Simulation summary

Q: What does r2SCAN+rVV10 give for triclinic ordered K1.5Na0.5PtAs2 in P-1, no. 2?
A: The energy of formation is -0.6 eV/atom.

Task: estimate the PBE result for hexagonal ZrYBSe in P63mc, no. 186.
Answer: energy of formation -1.0 eV/atom

Task: estimate the r2SCAN result for tetragonal Cs4BS2I3 in P4/mmm, no. 123 (spin polarization neglected).
Answer: energy of formation -1.4 eV/atom

Task: estimate the PBE result for Ta6GaSn in Pm-3.
Answer: energy of formation 0.0 eV/atom

Q: What does r2SCAN give for CsZnBS3 in Ama2?
A: The energy of formation is -0.9 eV/atom.

Task: estimate the r2SCAN result for AuGaBr4 in C2221.
Answer: energy of formation -0.7 eV/atom

Task: estimate the r2SCAN result for monoclinic EuSb2TeO8 in C2, no. 5.
Answer: energy of formation -1.8 eV/atom

Q: What does r2SCAN give for orthorhombic LuFeO3 in Pnma?
A: The energy of formation is -2.8 eV/atom.

Q: What does PBE give for Ga2Te3 in Cc?
A: The energy of formation is -0.3 eV/atom.
When Ga2Te3 (α, F-43m) is measured, the formation enthalpy is -239 kJ/mol, or -0.495 eV/atom.

Task: estimate the r2SCAN result for orthorhombic Mn3Cs2Se4 in Ibam, no. 72.
Answer: energy of formation -1.2 eV/atom

Q: What does r2SCAN give for orthorhombic ordered Ga0.25Al0.75N in Pmn21, no. 31?
A: The energy of formation is -1.4 eV/atom.

Task: estimate the PBE result for cubic Co3Hf in Pm-3m, no. 221.
Answer: energy of formation -0.2 eV/atom

Q: What does PBE give for orthorhombic CuDy2RbSe4 in Cmcm, no. 63?
A: The energy of formation is -1.5 eV/atom.

Task: estimate the r2SCAN result for orthorhombic U2GdO5F in Imm2, no. 44.
Answer: energy of formation -3.8 eV/atom

Q: What does r2SCAN+rVV10 give for orthorhombic AuCsF4 in Immm, no. 71?
A: The energy of formation is -2.0 eV/atom.

Task: estimate the r2SCAN result for tetragonal Mn8LiGe3 in I-4m2, no. 119.
Answer: energy of formation -0.2 eV/atom

Q: What does r2SCANh give for Li3TlO2 in P4/nmm?
A: The energy of formation is -1.6 eV/atom.

Q: What does r2SCAN+U give for monoclinic KFe2P2O8 in P21/c, no. 14?
A: The energy of formation is -2.3 eV/atom.

Q: What does r2SCAN+rVV10 give for orthorhombic MnPO4 in C2221, no. 20?
A: The energy of formation is -2.2 eV/atom.

Task: estimate the r2SCAN result for monoclinic Fe3O5 in C2/m, no. 12.
Answer: energy of formation -1.4 eV/atom

Q: What does r2SCAN+U give for triclinic MnF4 in P-1, no. 2?
A: The energy of formation is -2.4 eV/atom.
As measured, MnF4 (phase not stated) has a formation enthalpy of -1108 kJ/mol, or -2.297 eV/atom (298 K).

Task: estimate the r2SCAN result for monoclinic CoP2 in P21/c, no. 14.
Answer: energy of formation -0.5 eV/atom

Q: What does r2SCAN give for hexagonal LuF3 in P63/m, no. 176?
A: The energy of formation is -4.4 eV/atom.
Measurements on LuF3 (orthorhombic, Pnma) find a formation enthalpy of -1680 kJ/mol (298 K).

Q: What does r2SCAN+rVV10 give for Cs2RaCaI6 in P21/c?
A: The energy of formation is -1.9 eV/atom.